Calculated properties

At the LC-ωPBE-D3(BJ)/SMD//B3LYP-D4 level, the aqueous-phase oxidation of the Si-H bond of an edge SiH-H unit of a Si₁₀ cage cut from crystalline silicon and terminated with H, as on Si(100), by HF-containing H₂O₂ (3 additional explicit water molecules, 1 M preassociated etchant, single-step oxidation) (remark: this method missed its lab check; the change with temperature is unreliable) shows a log10 of the Eyring rate constant per bond (s⁻¹) at 80 °C and 1 M preassociated etchant of -11.9.